gaseous Fe(CO)3(SMe2) (name: tricarbonyl(dimethyl sulfide)iron) was studied in G0W0@ωB97X-D3(BJ)//ωB97X-D3(BJ) (remark: not checked against measurements; a ground state's spin is unsure), where its vertical ionization energy from occupied level 19 (counted from the HOMO, degenerate levels as one) equals 15.6 eV, its vertical ionization energy from occupied level 20 (counted from the HOMO, degenerate levels as one) equals 16.2 eV, its vertical ionization energy from occupied level 21 (counted from the HOMO, degenerate levels as one) equals 16.3 eV, its vertical ionization energy from occupied level 22 (counted from the HOMO, degenerate levels as one) equals 18.1 eV, its vertical ionization energy from occupied level 23 (counted from the HOMO, degenerate levels as one) equals 18.5 eV and its vertical ionization energy from occupied level 24 (counted from the HOMO, degenerate levels as one) equals 20.7 eV.

Mo–N(CH₃)₂ bond scission in Mo(N(CH₃)₂)2* giving Mo(N(CH₃)₂)* + N(CH₃)₂* on Si-terminated Mo₅Si₃(110) was studied in optB88-vdW//rev-vdW-DF2 (remark: the same calculation in rev-vdW-DF2 missed its lab check), where its forward activation barrier from the adsorbed reactant equals 0.47 eV.